Relaxed structures from a DFT study of these cases:
- an O vacancy near the interface of amorphous SiO2 on amorphous InGaZnO4 (model 2)
- an O vacancy with added 2 H near the interface of amorphous SiO2 on amorphous InGaZnO4 (model 2)

They can include metastable forms and reference structures, such as a clean host or a free molecule. Learned potentials proposed many of the starting structures, and made any amorphous part.

A periodic cell (Ga20In20O149Si35Zn20, charge +2), relaxed in r2SCAN:
244
Lattice="11 0 0 0 11 0 0 0 26.7144" pbc="T T T"
O 7.193 1.96 0.065
O 3.232 9.181 0.052
In 0.057 9.159 0.175
Zn 9.109 1.39 0.296
In 8.968 6.533 0.329
O 7.042 7.362 0.729
Zn 10.572 3.835 0.908
O 9.73 10.692 1.014
O 6.633 9.891 1.142
Zn 2.663 7.641 1.245
Ga 2.554 10.647 1.152
Zn 6.08 0.833 1.325
O 9.871 8.036 1.509
Zn 2.336 2.684 1.729
O 4.089 6.417 1.66
O 4.277 0.154 1.766
O 1.492 9.281 1.903
O 9.498 2.518 1.96
O 1.069 4.189 2.138
O 1.647 0.971 2.209
O 9.252 5.47 2.153
In 8.424 9.403 2.332
Zn 10.602 0.826 2.519
In 5.89 6.729 2.503
Zn 10.772 6.677 2.66
O 3.697 3.473 2.762
O 1.615 6.939 2.99
O 6.493 1.793 3.111
In 8.075 3.251 3.244
In 2.974 5.352 3.167
O 7.534 7.74 3.378
Ga 4.62 10.309 3.392
O 6.818 4.973 3.502
Ga 1.749 8.674 3.733
O 8.944 10.873 3.669
O 3.644 8.816 3.806
Zn 4.747 2.396 3.907
O 6.358 10.12 3.934
In 0.209 3.733 3.972
Ga 8.479 6.17 4.088
Zn 1.945 0.876 4.312
O 0.195 1.736 4.315
O 4.578 6.319 4.412
O 3.905 0.647 4.492
Ga 7.272 0.638 4.507
O 10.113 7.004 4.537
O 9.334 4.399 4.593
O 0.983 10.104 4.639
O 8.498 1.936 5.084
O 1.706 4.775 5.075
Ga 5.839 5.125 5.185
Zn 9.974 0.358 5.263
Zn 6.989 8.677 5.271
O 4.647 3.639 5.485
Ga 3.853 7.738 5.523
O 7.187 6.61 5.592
O 1.924 7.869 5.642
Ga 2.884 3.731 6.121
O 6.257 0.987 6.194
In 0.255 6.519 6.191
O 5.136 8.998 6.207
O 2.436 1.932 6.277
O 8.289 9.778 6.345
In 4.364 0.066 6.502
In 9.03 3.352 6.527
O 6.998 4.273 6.452
Ga 1.066 9.644 6.466
O 10.971 0.176 6.915
O 4.189 6.691 7.089
Zn 6.123 2.71 7.188
O 9.491 5.414 7.259
Ga 7.673 5.889 7.281
O 2.63 10.153 7.31
Ga 0.982 1.611 7.41
O 10.911 3.112 7.429
O 10.829 8.483 7.351
Zn 7.58 0.251 7.568
O 2.849 4.322 7.84
Zn 5.548 7.899 7.832
Ga 8.936 8.754 7.821
O 8.052 2.177 8.107
O 7.467 7.603 8.069
O 1.005 6.144 8.18
Ga 2.951 6.161 8.361
O 4.94 0.204 8.558
Zn 10.927 4.605 8.664
O 5.336 3.035 8.904
Zn 3.268 2.89 8.994
O 1.792 1.585 9.092
O 7.165 5.236 9.059
Ga 0.531 7.901 9.134
O 8.219 10.039 9.054
In 3.479 9.749 9.195
O 2.414 7.873 9.289
O 9.744 7.427 9.393
O 5.094 8.387 9.667
Ga 8.591 2.639 9.818
O 4.12 5.78 9.831
Ga 5.594 4.616 9.901
Ga 8.607 6.064 9.908
O 10.014 1.515 10.142
O 9.48 4.369 10.196
O 0.327 9.496 10.246
Zn 9.716 10.593 10.214
In 5.188 1.297 10.363
Ga 0.733 2.047 10.524
In 6.956 8.924 10.56
O 1.095 3.864 10.845
O 3.852 2.886 10.88
O 3.47 10.831 10.999
O 7.316 2.124 11.079
Ga 4.09 7.21 11.102
O 7.991 7.096 11.308
O 6.026 10.669 11.441
Ga 2.78 4.088 11.683
O 5.982 4.843 11.697
In 1.606 10.183 11.736
O 8.646 9.788 11.754
Zn 10.601 4.662 11.946
O 2.907 8.405 12.027
O 0.928 1.159 12.114
O 10.982 6.52 12.149
O 5.525 7.935 12.206
O 3.17 5.825 12.273
In 9.672 8.085 12.403
In 7.524 0.446 12.633
Zn 6.886 3.417 12.58
In 4.446 9.786 12.794
In 6.809 6.38 12.937
Zn 1.645 7.121 12.906
O 0.449 9.02 13.34
O 2.585 3.529 13.428
O 8.099 4.693 13.513
O 6.221 1.977 13.608
O 10.403 3.579 13.632
O 2.514 10.509 13.785
O 9.028 0.817 13.902
In 1 2.173 13.899
O 8.372 7.467 14.001
O 5.697 10.604 14.244
In 3.518 5.13 14.308
O 5.384 6.135 14.548
Si 1.218 9.887 14.518
Si 9.181 4.122 14.599
Si 5.656 1.107 14.867
O 2.154 6.61 14.883
O 0.217 0.095 14.985
Si 9.572 0.047 15.184
O 4.176 1.605 15.297
O 8.999 9.552 15.325
O 8.396 3.055 15.514
Si 8.264 8.133 15.478
O 9.788 5.159 15.698
O 4.082 8.181 15.66
O 1.66 2.524 15.753
Si 5.372 7.207 15.804
O 6.675 8.132 15.834
O 1.544 8.998 15.814
Si 2.537 7.744 15.99
O 6.636 1.249 16.162
Si 3.172 2.472 16.206
O 3.874 4.048 16.231
O 9.236 0.813 16.562
Si 8.051 1.912 16.6
O 8.968 7.36 16.697
Si 9.399 5.86 17.111
O 5.16 6.242 17.09
Si 4.677 4.76 17.518
O 2.465 7.255 17.515
O 3.184 1.981 17.727
O 5.931 3.868 17.931
O 8.197 5.132 17.919
O 8.053 2.5 18.107
O 10.633 5.954 18.141
O 0.755 0.825 18.427
Si 7.409 3.897 18.599
O 3.672 4.799 18.756
Si 2.071 1.729 18.863
Si 2.496 7.808 19.038
O 2.8 9.389 19.078
O 9.95 9.693 19.07
O 1.493 3.13 19.408
Si 10.855 10.998 19.507
Si 10.851 6.411 19.682
O 1.097 7.424 19.73
O 3.615 7.087 19.94
O 2.955 0.913 19.963
O 7.344 4.013 20.221
Si 3.779 5.513 20.213
O 9.618 7.295 20.267
Si 2.547 10.394 20.337
O 9.828 0.958 20.354
Si 9.297 8.877 20.351
O 0.102 5.071 20.571
O 7.681 9.027 20.596
O 0.962 10.454 20.576
Si 1.29 3.978 20.763
O 5.233 5.391 20.856
O 2.644 4.808 21.12
Si 6.316 4.367 21.435
O 3.278 9.832 21.64
O 9.873 9.717 21.659
Si 9.437 0.307 21.801
O 0.999 2.882 21.915
O 5.554 3.045 21.958
Si 7.306 9.607 22.084
O 7.858 0.154 22.176
O 5.743 9.602 22.418
O 6.965 5.104 22.725
O 4.391 0.887 22.756
Si 4.323 10.284 22.768
O 10.142 1.204 22.931
Si 0.345 2.246 23.231
Si 4.956 2.289 23.244
O 8.074 8.633 23.151
O 9.342 5.368 23.625
O 3.792 3.162 24.015
Si 7.794 5.31 24.076
O 1.361 1.433 24.199
O 10.847 3.449 24.156
O 3.805 9.832 24.221
O 6.135 2.056 24.344
O 0.905 5.87 24.312
Si 10.591 4.967 24.562
Si 8.44 8.219 24.643
O 3.12 7.357 24.798
O 7.678 6.74 24.878
O 7.388 4.197 25.217
O 9.894 8.028 25.342
Si 2.017 6.332 25.408
Si 3.842 8.702 25.364
Si 3.547 3.525 25.58
O 7.735 9.278 25.648
Si 6.466 2.918 25.672
O 5.372 8.384 25.743
Si 1.22 1.452 25.815
O 2.814 4.937 25.818
O 10.107 5.021 26.13
O 2.558 2.384 26.332
O 5.022 3.424 26.292
O 1.388 10.927 26.347
O 10.901 2.126 26.448
O 1.291 7.08 26.652
Si 6.605 8.761 26.681
